Calculations on tetragonal Y$_2$Ni$_4$GeP$_3$ [P4mm] with r²SCAN yield a bulk modulus B of 148 GPa.
Calculations on tetragonal Cu$_4$MnSe$_4$ [I$\bar{4}$2m] with r²SCAN yield a bulk modulus B of 68 GPa.
With r²SCAN, we obtain for triclinic Ni$_5$O$_4$(AsO$_4$)$_2$ [P$\bar{1}$] a bulk modulus B of 113 GPa.
With r²SCAN+U, we obtain for monoclinic Li$_3$FeAl$_2$O$_6$ [C2/m] a bulk modulus B of 147 GPa.
Calculations on hexagonal Hf$_6$NiAl$_2$ [P$\bar{6}$2m] with r²SCAN yield a bulk modulus B of 126 GPa.
Calculations on cubic La$_3$YO$_6$ [Ia$\bar{3}$] with r²SCAN yield a bulk modulus B of 123 GPa.
Calculations on orthorhombic Na$_5$GaF$_8$ [Cmmm] with r²SCAN yield a bulk modulus B of 36 GPa.
With r²SCAN, we obtain for KPaO3 [Pm-3m] a bulk modulus B of 144 GPa.
Calculations on monoclinic Cu$_2$ZnSiTe$_2$Se$_2$ [C2] with r²SCAN+rVV10 yield a bulk modulus B of 66 GPa.
With r²SCAN+U, we obtain for Sr3Cr2O7 [I4/mmm] a bulk modulus B of 150 GPa.
Calculations on Mn2Pd4InSb [R-3m] with r²SCAN yield a bulk modulus B of 135 GPa.
Calculations on CaGe(BO3)2 [R-3] with r²SCAN yield a bulk modulus B of 143 GPa.